Calculated properties

According to DFT-PBE, Mn6O (space group P-31m) (+1.5% uniaxial strain along [0001]) has a calculated band gap of 0.00 eV.

At the GW (G₀W₀@PBEsol) level, ordered CuIn$_{0.5}$Al$_{0.5}$O$_{2}$ (space group #164) shows a calculated band gap of 1.65 eV.

According to DFT-PBE, Pt$_{2}$Pd$_{3}$RuSi$_{3}$ (space group #6) (-2.25% axial strain along [100] at fixed cross-section) has a calculated band gap of 0.00 eV.

At the DFT-PBEsol level, La$_{3}$YAl$_{4}$O$_{12}$ (space group #229) shows a calculated band gap of 3.26 eV.